At the GGA-PBEsol level, La2Pd3AlSi4 (P-4m2) shows a DOS within ~0.4 eV of E_F of 0.344 states/eV per atom.
According to BEEF-vdW, Re_V in CV2 (P-3m1) (1 of 18 replaced) has a DOS within ~0.4 eV of E_F of 0.596 states/eV per atom.
According to PBEsol+U, Mn_Ti in cubic MgTi2O4 (x_Mn = 25%) has a DOS within ~0.4 eV of E_F of 0.212 states/eV per atom, a degree of spin polarisation around E_F of 93.93 %, a net spin magnetisation per cell of 6.998 μ_B and a maximum spin magnetic moment on a single atom of 4.423 μ_B.
According to SOGGA, Ni2AuAgPb4 (P2/m) has a DOS within ~0.4 eV of E_F of 0.590 states/eV per atom.